When an ordinary near-interface As–As bond in Al₂O₃/GaAs(001) (As-terminated substrate) (at a depth of 1.0 Å in GaAs, measured from interface 1 between its upper As-terminated (001) face and Al₂O₃) is calculated with TASK (remark: one site in one model; shallow levels aren't counted), the stable charge state q at EF = EV (GaAs) is 0.00 e and the most stable defect charge when the Fermi energy is at the bottom of the GaAs conduction band is -1 e.